We ran DD-RSH-CAM with spin-orbit coupling on Ga2GeMgN4 (space group I-42m) and found that its calculated minimum direct energy gap less the fundamental gap with the dielectric-dependent range-separated hybrid DD-RSH-CAM is 0.00 eV.
We ran DD-RSH-CAM with spin-orbit coupling on As2STe2 (space group C2/m) and found that its calculated minimum direct energy gap less the fundamental gap with the dielectric-dependent range-separated hybrid DD-RSH-CAM is 0.07 eV.
When ordered ZnSe0.5S0.5 (space group I-42d) is calculated with DD-RSH-CAM with spin-orbit coupling, the calculated minimum direct energy gap less the fundamental gap with the dielectric-dependent range-separated hybrid DD-RSH-CAM is 0.00 eV.
We ran DD-RSH-CAM on orthorhombic BeSiN2 (space group Pna21) and found that its calculated minimum direct energy gap less the fundamental gap with the dielectric-dependent range-separated hybrid DD-RSH-CAM is 0.18 eV.
When CdGeIn2N4 (space group I-42m) is calculated with DD-RSH-CAM with spin-orbit coupling, the calculated minimum direct energy gap less the fundamental gap with the dielectric-dependent range-separated hybrid DD-RSH-CAM is 0.00 eV.
We ran DD-RSH-CAM with spin-orbit coupling on Cd2GeP4Si (space group I-4) and found that its calculated minimum direct energy gap less the fundamental gap with the dielectric-dependent range-separated hybrid DD-RSH-CAM is 0.00 eV.
We ran DD-RSH-CAM with spin-orbit coupling on AlAsGaP (space group R3m) and found that its calculated minimum direct energy gap less the fundamental gap with the dielectric-dependent range-separated hybrid DD-RSH-CAM is 0.03 eV.
We ran DD-RSH-CAM with spin-orbit coupling on raspite (lead tungstate) (space group P21/c) and found that its calculated minimum direct energy gap less the fundamental gap with the dielectric-dependent range-separated hybrid DD-RSH-CAM is 0.03 eV.
We ran DD-RSH-CAM on Sc2Ti2O7 (space group Fd-3m) and found that its calculated minimum direct energy gap less the fundamental gap with the dielectric-dependent range-separated hybrid DD-RSH-CAM is 0.07 eV.
When Ag2SiP2 (space group I-42d) is calculated with DD-RSH-CAM with spin-orbit coupling, the calculated minimum direct energy gap less the fundamental gap with the dielectric-dependent range-separated hybrid DD-RSH-CAM is 0.31 eV.
When HO2Tl (space group Pmn21) is calculated with DD-RSH-CAM with spin-orbit coupling, the calculated minimum direct energy gap less the fundamental gap with the dielectric-dependent range-separated hybrid DD-RSH-CAM is 0.01 eV.
We ran DD-RSH-CAM with spin-orbit coupling on CuS3ScSr (space group Cmcm) and found that its calculated minimum direct energy gap less the fundamental gap with the dielectric-dependent range-separated hybrid DD-RSH-CAM is 0.26 eV.